Computed values

When Zn3CuMg2 (R-3m) is calculated with r2SCAN, the worst-axis ρ_0λ is 13.2 ×10⁻¹⁶ Ω m².
We ran HSE06 on W2ZnMgN4 (P-3m1) and found that its calculated electronic band gap is 1.2 eV.
We ran HSE06 on BiLuO3 (Pnma) and found that its calculated electronic band gap is 4.0 eV.
When Co2FeScSb2 (Pmn21) is calculated with r2SCAN, the electric field gradient V_zz at Sc is 0.87 ×10²¹ V/m², the asymmetry parameter of the electric field gradient at Sc is 0.39, the modulus of the scandium nuclear quadrupole coupling e²Qq/h is 4.61 MHz, the highest-frequency Sc NQR line is 0.971 MHz, the electric field gradient V_zz at Fe is 0.59 ×10²¹ V/m² and the asymmetry parameter of the electric field gradient at Fe is 0.27.
We ran r2SCAN on Ga2AgY (Cmcm) and found that its modulus of the gallium nuclear quadrupole coupling e²Qq/h is 10.5 MHz and its highest-frequency Ga NQR line is 5.25 MHz.
We ran r2SCAN on Co7Ge4 (P-6m2) and found that its worst-axis ρ_0λ is 30.3 ×10⁻¹⁶ Ω m².
When NaCeC2O6 (Pmc21) is calculated with r2SCAN+U, the electric field gradient V_zz at Na is 1.19 ×10²¹ V/m², the asymmetry parameter of the electric field gradient at Na is 0.84, the modulus of the sodium nuclear quadrupole coupling e²Qq/h is 2.99 MHz and the highest-frequency Na NQR line is 1.66 MHz.
When Zn3Ir2Sc3 (P-62m) is calculated with r2SCAN, the modulus of the zinc nuclear quadrupole coupling e²Qq/h is 20.2 MHz and the highest-frequency Zn NQR line is 5.95 MHz.